DFT results

KMnCmWO<sub>6</sub> (P2<sub>1</sub>) by r²SCAN+U → magnitude of the Mn quadrupole coupling constant 5.54 MHz, maximum manganese nuclear quadrupole resonance (NQR) frequency 1.47 MHz, W-site V<sub>zz</sub> 5.12 ×10²¹ V/m², η<sub>Q</sub>(W) 0.68
Rb<sub>3</sub>VO<sub>2</sub>S<sub>2</sub> (Fmm2) by r²SCAN+rVV10 → magnitude of the O quadrupole coupling constant 1.22 MHz, maximum oxygen nuclear quadrupole resonance (NQR) frequency 0.346 MHz, S-site V<sub>zz</sub> -3.47 ×10²¹ V/m², η<sub>Q</sub>(S) 0.95, magnitude of the S quadrupole coupling constant 5.83 MHz, maximum sulfur nuclear quadrupole resonance (NQR) frequency 3.33 MHz
La<sub>5</sub>NiIn<sub>2</sub> (Pbam) by r²SCAN → magnitude of the In quadrupole coupling constant 112 MHz, maximum indium nuclear quadrupole resonance (NQR) frequency 18.5 MHz
Cs2In2Bi2O (C2/m) by r²SCAN+rVV10 → magnitude of the In quadrupole coupling constant 56.0 MHz, maximum indium nuclear quadrupole resonance (NQR) frequency 9.33 MHz, Bi-site V<sub>zz</sub> -19.2 ×10²¹ V/m², η<sub>Q</sub>(Bi) 0.97, magnitude of the Bi quadrupole coupling constant 196 MHz, maximum bismuth nuclear quadrupole resonance (NQR) frequency 30.0 MHz
Ca<sub>2</sub>MgO<sub>3</sub> (Immm) by r²SCAN → magnitude of the Mg quadrupole coupling constant 6.20 MHz, maximum magnesium nuclear quadrupole resonance (NQR) frequency 1.76 MHz
ScNi<sub>2</sub>In<sub>2</sub> (P-3m1) by r²SCAN → magnitude of the In quadrupole coupling constant 227 MHz, maximum indium nuclear quadrupole resonance (NQR) frequency 37.8 MHz
CaLaRhCu (Amm2) by r²SCAN → magnitude of the La quadrupole coupling constant 16.4 MHz, maximum lanthanum nuclear quadrupole resonance (NQR) frequency 3.50 MHz, Rh-site V<sub>zz</sub> -10.2 ×10²¹ V/m², η<sub>Q</sub>(Rh) 0.06, Cu-site V<sub>zz</sub> 4.55 ×10²¹ V/m², η<sub>Q</sub>(Cu) 0.99
BaCaAgAu (Amm2) by r²SCAN → magnitude of the Ca quadrupole coupling constant 1.37 MHz, maximum calcium nuclear quadrupole resonance (NQR) frequency 0.294 MHz, Ag-site V<sub>zz</sub> 9.46 ×10²¹ V/m², η<sub>Q</sub>(Ag) 0.51
CaV2O6 (Pmn21) by r²SCAN → magnitude of the V quadrupole coupling constant 7.21 MHz, maximum vanadium nuclear quadrupole resonance (NQR) frequency 1.54 MHz
SrCuIrO5 (C2/c) by r²SCAN+U → magnitude of the Cu quadrupole coupling constant 87.1 MHz, maximum copper nuclear quadrupole resonance (NQR) frequency 43.6 MHz
Pt<sub>2</sub>NiGe (I4/mcm) by r²SCAN → magnitude of the Ge quadrupole coupling constant 14.7 MHz, maximum germanium nuclear quadrupole resonance (NQR) frequency 2.45 MHz
LaVSb<sub>3</sub> (Pbcm) by r²SCAN+rVV10 → magnitude of the V quadrupole coupling constant 1.11 MHz, maximum vanadium nuclear quadrupole resonance (NQR) frequency 0.218 MHz
SrLaSbTe (R3m) by r²SCAN+rVV10 → magnitude of the La quadrupole coupling constant 7.06 MHz, maximum lanthanum nuclear quadrupole resonance (NQR) frequency 1.51 MHz, Sb-site V<sub>zz</sub> 2.80 ×10²¹ V/m², η<sub>Q</sub>(Sb) 0.00, magnitude of the Sb quadrupole coupling constant 36.7 MHz, maximum antimony nuclear quadrupole resonance (NQR) frequency 11.0 MHz
KCu<sub>4</sub>As<sub>2</sub> (R-3m) by r²SCAN → magnitude of the As quadrupole coupling constant 39.7 MHz, maximum arsenic nuclear quadrupole resonance (NQR) frequency 19.9 MHz
HfNbSn (P4/nmm) by r²SCAN → magnitude of the Nb quadrupole coupling constant 16.5 MHz, maximum niobium nuclear quadrupole resonance (NQR) frequency 2.74 MHz, Sn-site V<sub>zz</sub> -4.19 ×10²¹ V/m², η<sub>Q</sub>(Sn) 0.00
Hf2CoZn (P4/mmm) by r²SCAN → magnitude of the Co quadrupole coupling constant 7.14 MHz, maximum cobalt nuclear quadrupole resonance (NQR) frequency 1.53 MHz, Zn-site V<sub>zz</sub> 0.36 ×10²¹ V/m², η<sub>Q</sub>(Zn) 0.00, magnitude of the Zn quadrupole coupling constant 1.07 MHz, maximum zinc nuclear quadrupole resonance (NQR) frequency 0.321 MHz
HfZrZn<sub>2</sub>In (Amm2) by r²SCAN → magnitude of the Zr quadrupole coupling constant 33.3 MHz, maximum zirconium nuclear quadrupole resonance (NQR) frequency 9.72 MHz, In-site V<sub>zz</sub> 10.2 ×10²¹ V/m², η<sub>Q</sub>(In) 0.79, magnitude of the In quadrupole coupling constant 190 MHz, maximum indium nuclear quadrupole resonance (NQR) frequency 29.9 MHz
AuAlS<sub>2</sub> (P2/c) by r²SCAN → magnitude of the S quadrupole coupling constant 11.5 MHz, maximum sulfur nuclear quadrupole resonance (NQR) frequency 5.76 MHz
Ce<sub>3</sub>TaO<sub>6</sub>Br<sub>3</sub> (P6<sub>3</sub>/m) by r²SCAN+U → magnitude of the O quadrupole coupling constant 0.812 MHz, maximum oxygen nuclear quadrupole resonance (NQR) frequency 0.225 MHz, Br-site V<sub>zz</sub> -7.23 ×10²¹ V/m², η<sub>Q</sub>(Br) 0.60, magnitude of the Br quadrupole coupling constant 54.0 MHz, maximum bromine nuclear quadrupole resonance (NQR) frequency 28.6 MHz
Ti<sub>8</sub>PdSi<sub>2</sub>Sb<sub>4</sub> (I-42m) by r²SCAN → magnitude of the Pd quadrupole coupling constant 1.83 MHz, maximum palladium nuclear quadrupole resonance (NQR) frequency 0.550 MHz, Si-site V<sub>zz</sub> 3.66 ×10²¹ V/m², η<sub>Q</sub>(Si) 0.11, Sb-site V<sub>zz</sub> 6.42 ×10²¹ V/m², η<sub>Q</sub>(Sb) 0.89
Th<sub>2</sub>N<sub>2</sub>Po (I4/mmm) by r²SCAN → magnitude of the N quadrupole coupling constant 0.331 MHz, maximum nitrogen nuclear quadrupole resonance (NQR) frequency 0.248 MHz, Po-site V<sub>zz</sub> -1.36 ×10²¹ V/m², η<sub>Q</sub>(Po) 0.00
Tl<sub>3</sub>Sc<sub>2</sub>CrTe<sub>6</sub> (C2/m) by r²SCAN+rVV10 → magnitude of the Cr quadrupole coupling constant 1.70 MHz, maximum chromium nuclear quadrupole resonance (NQR) frequency 0.904 MHz
Rb<sub>2</sub>CaPbBi<sub>2</sub> (Ibam) by r²SCAN+rVV10 → magnitude of the Bi quadrupole coupling constant 454 MHz, maximum bismuth nuclear quadrupole resonance (NQR) frequency 70.7 MHz
Ti(AsO<sub>4</sub>)F (C2/c) by r²SCAN → magnitude of the As quadrupole coupling constant 22.6 MHz, maximum arsenic nuclear quadrupole resonance (NQR) frequency 12.9 MHz, F-site V<sub>zz</sub> 9.89 ×10²¹ V/m², η<sub>Q</sub>(F) 0.27
Zr<sub>3</sub>Pd<sub>3</sub>In<sub>2</sub>Al (Amm2) by r²SCAN → magnitude of the Al quadrupole coupling constant 1.90 MHz, maximum aluminum nuclear quadrupole resonance (NQR) frequency 0.534 MHz
C<sub>6</sub>H<sub>7</sub>N<sub>3</sub>OS (P-1) by r²SCAN+rVV10 → magnitude of the S quadrupole coupling constant 34.1 MHz, maximum sulfur nuclear quadrupole resonance (NQR) frequency 18.5 MHz
RbKPb<sub>2</sub>Bi<sub>2</sub> (Imm2) by r²SCAN+rVV10 → magnitude of the Bi quadrupole coupling constant 566 MHz, maximum bismuth nuclear quadrupole resonance (NQR) frequency 92.6 MHz
SrPdCuGa<sub>2</sub> (P4/nmm) by r²SCAN → magnitude of the Pd quadrupole coupling constant 34.7 MHz, maximum palladium nuclear quadrupole resonance (NQR) frequency 10.4 MHz, Cu-site V<sub>zz</sub> -0.91 ×10²¹ V/m², η<sub>Q</sub>(Cu) 0.00, magnitude of the Cu quadrupole coupling constant 4.85 MHz, maximum copper nuclear quadrupole resonance (NQR) frequency 2.43 MHz
MgInIO<sub>6</sub> (P-31c) by r²SCAN → magnitude of the In quadrupole coupling constant 162 MHz, maximum indium nuclear quadrupole resonance (NQR) frequency 27.1 MHz, I-site V<sub>zz</sub> 1.83 ×10²¹ V/m², η<sub>Q</sub>(I) 0.00, magnitude of the I quadrupole coupling constant 30.5 MHz, maximum iodine nuclear quadrupole resonance (NQR) frequency 9.16 MHz
K4Al3Si3O12 (P-43n) by r²SCAN → magnitude of the Al quadrupole coupling constant 1.11 MHz, maximum aluminum nuclear quadrupole resonance (NQR) frequency 0.334 MHz, Si-site V<sub>zz</sub> 0.22 ×10²¹ V/m², η<sub>Q</sub>(Si) 0.00, O-site V<sub>zz</sub> 6.59 ×10²¹ V/m², η<sub>Q</sub>(O) 0.10
C7H11ClN2O2S (P-1) by r²SCAN+rVV10 → magnitude of the Cl quadrupole coupling constant 7.42 MHz, maximum chlorine nuclear quadrupole resonance (NQR) frequency 3.72 MHz
CuInS<sub>2</sub> (Pna2<sub>1</sub>) by r²SCAN → magnitude of the In quadrupole coupling constant 13.3 MHz, maximum indium nuclear quadrupole resonance (NQR) frequency 2.14 MHz